Calculated properties

compound & symmetry & case & method & remark & result \\
\hline
As$_3$GaIn$_2$ & I$\bar{4}$m2, tetragonal & V$_\text{In}^{×}$ center, indium-rich environment & r2SCAN+rVV10 & ends as As on In's site beside a vacancy of As & formation energy before geometry optimization 4.16 eV \\
LaZn2GaAl & Imm2 & (011) surface, ending in Zn over Zn and Ga & r²SCAN & - & electron work function 4.2 eV \\
AlIn$_3$O$_6$ & R$\bar{3}$, rhombohedral & Sn$_\text{In}$ center, growth conditions most conducive to defect formation & r2SCAN with HSE06 band edges & further charges may be stable & ΔH$_f$ (E$_F$ = E$_{VBM}$ + E$_g$/2) -1.22 eV \\
(110) EuTl$_3$ surface & Pm$\bar{3}$m, cubic & EuTl termination above 2 Tl & r²SCAN & - & electron work function 2.9 eV \\
monoclinic zirconium oxide & - & interstitial Li diffusion, 1+ charge state & CCSD(T) embedded in RPA+ & this method missed its lab check & energy barrier for diffusion within the (1 0 0) plane 1.17 eV \\
Ge$_2$In$_6$O$_9$Pt & Fm$\bar{3}$m, cubic & V$_\text{O}$ center, Wyckoff position 4b at (0.5, 0.5, 0.5) & DD-RSH-CAM & further charges may be stable & ε(2+/+) − E$_v$ 1.74 eV; E$_c$ − ε(2+/+) 1.09 eV; ε(+/0) − E$_v$ 2.06 eV; E$_c$ − ε(+/0) 0.78 eV \\
CaZn$_2$ & P6$_3$/mmc, hexagonal & isolated Si solute atom & r²SCAN & it replaces Zn & dissolution energy at saturation 0.45 eV; relaxation volume ΔV$_{rel}$ -3.5 Å³ per solute atom \\
Bi4Ta2O11 & P-1 & Cl on O's site, site 2i at 0.09 0.61 0.12, in the growth that favours it most & r2SCAN with HSE06 band edges & - & ΔH$_f$ (E$_F$ = E$_{VBM}$ + E$_g$/2) 1.93 eV \\